DFT results

DFT-r2SCAN predicts that CrRu5Si4 (#123) has a mean Bader charge (Cr) of 0.83 e, a mean Bader charge (Ru) of -0.82 e and a mean Bader charge (Si) of 0.82 e.
r²SCAN+rVV10 gives C16H11Cl4CsO6 (#2) a mean Bader charge (Cs) of 0.92 e, a mean Bader charge (H) of 0.13 e, a mean Bader charge (C) of 0.38 e, a mean Bader charge (O) of -1.23 e and a mean Bader charge (Cl) of -0.25 e.